crystal; space group; theory; density [g/cc]; ΔE vs. competing phases [meV atom⁻¹]; atomisation energy per atom [eV atom⁻¹]
orthorhombic Cr2Sn2S5; Pnma, No. 62; r2SCAN+rVV10; 4.39; 44; 4.09